Q: What does HSE06@PBE give for an atomically thin sheet of SnPtS4 [P2/m] (number of layers: 2)?
A: The ionization energy is 6.67 eV.

Task: estimate the DFT-PBEsol result for the (100) surface of GaAl4As5 [Imm2] (6.1 Å film).
Answer: ionization energy 5.34 eV

Q: What does PBE0@PBE give for the (110) surface of SiSe2 [I-42d] (8.0 Å film)?
A: The ionization energy is 7.24 eV.

Task: estimate the DFT-PBE result for an atomically thin sheet of InBiPBr (+2% in-plane biaxial strain) (remark: doubtful).
Answer: ionization energy 5.04 eV

Task: estimate the DFT-PBEsol result for the (010) surface of monoclinic ZrO2 [P21/c] (10.4 Å film).
Answer: ionization energy 3.61 eV

Task: estimate the PBE+U result for the TiGe2O6 (001) surface [C2] (17.6 Å thick).
Answer: ionization energy 8.02 eV

Experimentally, AlAs (F-43m) has an ionisation energy of 6 eV.
Q: What does WC give for the aluminum arsenide (110) surface (12.0 Å thick)?
A: The ionization energy is 5.32 eV.

Task: estimate the hybrid DFT (HSE06) result for an atomically thin sheet of ordered SnS1.25Se0.75 (remark: doubtful).
Answer: ionization energy 6.64 eV